Simulation summary

crystal	system	functional	remark	result
amorphous MoO3 with an OH density of 4.1 nm⁻², as a model of native Mo oxide	reaction O-H* + Ru(EtCp)2 → O-Ru(EtCp)* + EtCpH (Ru(EtCp)2 = bis(ethylcyclopentadienyl)ruthenium) at a full inhibitor layer of pyridine (bound by pyridine → C5H4N* + H*; 2.0 per nm²), less one molecule per cell,, in-plane cell area 1.46 nm²	optB88-vdW//r²SCAN+rVV10	not checked against measurements; a structure isn't fully relaxed; one patch of a glass that a learned potential made	reaction energy (from the separated reactants to the adsorbed products) -0.38 eV
hydroxylated m-HfO2(-111) (2.3 terminal OH/nm², 2.3 bridging OH/nm²)	reaction [C4H9S]* + MoO2Cl2 → Cl* + [C4H9S]MoO2Cl at a full inhibitor layer of butanethiol (bound by BuSH + OH* → C4H9S* + H2O; 3.8 per nm²), in-plane cell area 1.31 nm²	HSE06-D3(BJ)//r²SCAN+rVV10	not checked against measurements	reaction energy (from the separated reactants to the separated products) 0.46 eV
clean (100) surface of TiN	reaction Ru(EtCp)(NC4H4) → C11H12NRu* + H* (by C-H scission, with the H going to the surface's N; Ru(EtCp)(NC4H4) = (ethylcyclopentadienyl)(pyrrolyl)ruthenium), in-plane cell area 1.16 nm²	r²SCAN+rVV10	not checked against measurements	reaction energy (from the separated reactants to the adsorbed products) -0.91 eV
bare C54 TiSi2(001) surface	reaction Hf(MeCp)2Me(OMe) → Hf(MeCp)2Me* + OMe* (Hf(MeCp)2Me(OMe) = methoxo(methyl)bis(methylcyclopentadienyl)hafnium), in-plane cell area 1.57 nm²	r²SCAN+rVV10	not checked against measurements; other bonds change too; the slab has a lower form	reaction energy (from the separated reactants to the adsorbed products, with the surface annealed) -2.05 eV
bare W(110)	reaction C4H12NSi* → CH3* + C3H9NSi* at a full inhibitor layer of bis(dimethylamino)dimethylsilane (bound by SiMe2(NMe2)2 → SiC4H12N* + C2H6N*; 1.3 per nm²), 1.48 nm² cell	r²SCAN+rVV10	this method missed its lab check on layers' densities and losses; the products may lie far above their lowest places	reaction energy (to the adsorbed products) 0.48 eV
clean Pt(111)	reaction [C4H9S]* + MoCl5 → Cl* + [C4H9S]MoCl4 at a full inhibitor layer of butanethiol (bound by BuSH → C4H9S* + ½ H2; 5.4 per nm²), in-plane cell area 1.67 nm²	optB88-vdW//r²SCAN+rVV10	not checked against measurements; its electronic state is in doubt	reaction energy (from the separated reactants to the adsorbed products) -1.01 eV
a-Al2O3 with a surface OH coverage of 7.2 per nm²	reaction C5H7O2* + H2O → Hacac + OH* at a full inhibitor layer of acetylacetone (enol) (bound by Hacac + OH* → C5H7O2* + H2O; 3.6 per nm²), in-plane cell area 1.11 nm²	ωB97M-V//r²SCAN+rVV10	r2SCAN+rVV10 missed its lab check on layers' densities and losses; one patch of a glass that a learned potential made; the gaseous product is hardly bound there; the slab has a lower form	reaction energy (from the separated reactants to the adsorbed products) 0.35 eV
bare Cu(111)	reaction Ru(tmm)(CO)3 → Ru(tmm)(CO)2* + CO* (Ru(tmm)(CO)3 = tricarbonyl(trimethylenemethane)ruthenium) at a full inhibitor layer of p-toluidine (bound by toluidine → C7H8N* + ½ H2; 4.0 per nm²), less one molecule per cell,, 1.48 nm² cell	r²SCAN+rVV10	not checked against measurements; the inhibitors move aside, over an unknown barrier	reaction energy (from the separated reactants to the adsorbed products) -0.79 eV
a-Ta2O5 with a surface OH coverage of 4.7 per nm²	reaction O-H* + MoCl5 → O-MoCl4* + HCl at a full inhibitor layer of butanethiol (bound by BuSH + OH* → C4H9S* + H2O; 3.1 per nm²), less one molecule per cell,, in-plane cell area 1.27 nm²	optB88-vdW//r²SCAN+rVV10	not checked against measurements; one patch of a glass that a learned potential made; the slab has a lower form	reaction energy (from the separated reactants to the separated products) -0.31 eV
disordered RuO2 layer on Ru(0001), with 3.8 OH per nm² (a model of ruthenium's native oxide)	reaction AlMe3 → C3H8Al* + H* (by C-H scission; AlMe3 = trimethylaluminium), 1.57 nm² cell	RPBE//r²SCAN+rVV10	not checked against measurements; a structure isn't fully relaxed; its electronic state is in doubt; one patch of a glass that a learned potential made; other bonds change too; the reference surface relaxed to a lower form	reaction energy (from the separated reactants to the adsorbed products) 0.18 eV
clean Mo(110)	reaction [C5H14NSi]* + Ta(NtBu)(NMe2)3 → NMe2* + [C5H14NSi]Ta(NtBu)(NMe2)2* (Ta(NtBu)(NMe2)3 = (tert-butylimido)tris(dimethylamido)tantalum) at a full inhibitor layer of (dimethylamino)trimethylsilane (bound by SiMe3(NMe2) → SiC5H14N* + ½ H2; 2.0 per nm²), in-plane cell area 1.54 nm²	r²SCAN+rVV10	not checked against measurements	reaction energy (from the separated reactants to the adsorbed products) 0.12 eV
wurtzite-type CoO(0001) surface with a bridging OH coverage of 5.7 nm⁻² (model of the native oxide of Co)	reaction [C4H9O3P]H* + HfCl4 → [C4H9O3P]HfCl3* + HCl at a full inhibitor layer of butylphosphonic acid (bound by BuPO3H2 → PC4H10O3* + H*; 2.8 per nm²), in-plane cell area 1.40 nm²	r²SCAN+rVV10	not checked against measurements; a chelated product may be lower	reaction energy (from the separated reactants to the adsorbed products) -1.65 eV; reaction energy (from the separated reactants to the separated products) -1.15 eV
hydroxylated wurtzite ZnO(0001), with 5.6 bridging OH per nm²	reaction MoCl5 → MoCl3* + Cl* + Cl* (in which further bonds part too), 1.08 nm² cell	HSE06-D3(BJ)//r²SCAN+rVV10	not checked against measurements; other bonds change too; the polar slab has an unscreened field	reaction energy (from the separated reactants to the adsorbed products, with the surface annealed) -6.46 eV
bare c-TaN(100) (distorted)	reaction Ru(EtCp)2 → Ru(EtCp)* + EtCp* (Ru(EtCp)2 = bis(ethylcyclopentadienyl)ruthenium), in-plane cell area 1.54 nm²	r²SCAN+rVV10	not checked against measurements; a structure isn't fully relaxed; the ideal slab's distortion is peculiar to this cell	reaction energy (from the separated reactants to the adsorbed products, with the surface annealed) -2.62 eV
Cu2O(100) surface bearing 5.6 bridging OH groups per nm², representing the native oxide of copper	reaction Ru(EtCp)2 → C14H17Ru* + H* (by C-H scission, and then H2O leaves to the gas; Ru(EtCp)2 = bis(ethylcyclopentadienyl)ruthenium) at a full inhibitor layer of 3-hexyne (bound by hexyne + H* → C6H11*; 2.8 per nm²), in-plane cell area 1.43 nm²	HSE06-D3(BJ)//r²SCAN+rVV10	not checked against measurements	reaction energy (from the separated reactants to the adsorbed products) 1.42 eV; reaction energy (from the separated reactants to the separated products) 1.16 eV
Ru(0001) slab carrying a complete H adlayer in the fcc hollows	reaction Hf(NMe2)4 → HfC8H24N4(H)* (in which its N bonds to the surface's H, with what it took from the surface in brackets; Hf(NMe2)4 = tetrakis(dimethylamido)hafnium), in-plane cell area 1.01 nm²	r²SCAN+rVV10	not checked against measurements	reaction energy (from the separated reactants to the adsorbed products, with the surface annealed) -1.58 eV
Si0.5Ge0.5(100), with OH on each dimer's Si and H on its Ge, on alternate sides of the row	reaction Ge-H* + RuO4 → Ge-(RuO4·H)*, 1.22 nm² cell	rev-vdW-DF2//r²SCAN+rVV10	not checked against measurements; one random arrangement of the alloy	reaction energy (from the separated reactants to the adsorbed products, with the surface annealed) -2.88 eV
dried non-crystalline SiO2 featuring exposed, strained Si sites and free OH groups at an areal density of 1.4 nm⁻²	reaction Ru(EtCp)2 → RuC14H17* + H* (Ru(EtCp)2 = bis(ethylcyclopentadienyl)ruthenium) at a full inhibitor layer of butanethiol (bound by BuSH → C4H9S* + H*; 0.7 per nm²), in-plane cell area 1.45 nm²	HSE06-D3(BJ)//r²SCAN+rVV10	not checked against measurements; one patch of a glass that a learned potential made; the slab has a lower form	reaction energy (from the separated reactants to the adsorbed products) -0.10 eV
amorphous Si3N4 with 4.3 NH2 and 4.3 NH per nm², carrying the product of CoCp(CO)2 → Co(C5H5)(CO)* + CO	reaction Co(C5H5)(CO)* + H2 → CoH(C5H5)(CO)* + H* (with that H on an atom that held the fragment), in-plane cell area 1.16 nm²	rev-vdW-DF2//r²SCAN+rVV10	not checked against measurements; its edge-sharing tetrahedra may be unusually reactive; one patch of a glass that a learned potential made; other bonds change too; the path runs on past a lower product; the precursor's own reaction is doubtful; the slab has a lower form	reaction energy (from the separated reactants to the adsorbed products) 0.12 eV
Si(100)(2×1) saturated with one OH/H pair per dimer (all OH on one side of the row)	reaction O-H* + MoCl5 → O-MoCl4* + HCl, in-plane cell area 1.18 nm²	optB88-vdW//r²SCAN+rVV10	not checked against measurements; other bonds change too	reaction energy (from the separated reactants to the adsorbed products) -1.17 eV; reaction energy (from the separated reactants to the separated products) -0.82 eV; desorption energy of the gaseous product 0.35 eV
clean Co(0001)	reaction C4H7O* + H2O → butanal + OH* at a full inhibitor layer of butanal (bound by butanal → C4H7O* + ½ H2; 6.1 per nm²), in-plane cell area 1.47 nm²	rev-vdW-DF2//r²SCAN+rVV10	r2SCAN+rVV10 missed its lab check on layers' densities and losses; other bonds change too	reaction energy (from the separated reactants to the separated products) 0.88 eV; desorption energy of the gaseous product 0.06 eV
hydroxylated hexagonal La2O3(0001), with 10.0 OH per nm²	reaction [C4H9S]* + MoCl5 → Cl* + [C4H9S]MoCl4 at a full inhibitor layer of butanethiol (bound by BuSH + OH* → C4H9S* + H2O; 5.8 per nm²), less one molecule per cell,, 1.20 nm² cell	optB88-vdW//r²SCAN+rVV10	not checked against measurements; in the adsorbed product the ligand only bridges to the surface; other bonds change too; the slab has a lower form; the surface has many forms, and lower ones may exist	reaction energy (from the separated reactants to the adsorbed products) -1.57 eV